Simulation summary

1. Rb2Te [Fddd]: r2SCAN+rVV10 magnetization M 0.00 Bohr magnetons per atom
2. Li4Co5O10 [C2/m, no. 12]: r2SCAN+U ΔHf -1.57 eV atom⁻¹
3. CoSeO3·H2O [P-1]: r2SCAN+U magnetization M 0.00 Bohr magnetons per atom
4. LaAuCN2 [P21/m]: r²SCAN density 7.34 g/cm³, formation energy with respect to competing phases 87 meV atom⁻¹, cohesive energy of the solid 5.70 eV atom⁻¹